Calculated properties

Compound  Space group  Method  Heat of formation [eV/atom]
Li₄Ta₃NbO₁₂  #229  r2SCAN  -2.7
double perovskite Sr₂AlNbO₆  -  PBEsol  -3.1
MgSnSe₃  #148  PBEsol+SOC  -0.7
LiAlSe₂  #164  SCAN+rVV10  -1.2
Hf₂ZrVN₄  #187  r²SCAN+D3(BJ)-ATM+SOC  -1.6
Mg₆LaSc  #123  TPSS  -0.1
Li₄Sn₂Se₃STe₂  #1  PBEsol  -0.7
Ag₂In  #227  PET-OMat-S (machine-learned potential)  0.0